Calculated properties

Crystal; Symmetry; Case; Theory; Result
ordered BaMgAl₀.₅Ga₀.₅; #74; -; LDA; theoretical band gap 0.00 eV
CN₄Si₂; #7; Nb on the Si site, 1 in 8; r2SCAN-L; "net spin moment of the cell 1 μB; largest spin moment on one atom 0.721 μB"
ordered ZnS₀.₅Se₀.₂₅Te₀.₂₅; #156; neutral Se self-interstitial, 32-atom cell; PBEsol; largest shift of a host atom 1.507 Å
Sn2BN; P21/m; -; AM05; density of states within about 0.4 eV of the Fermi level 0.308 states/eV per atom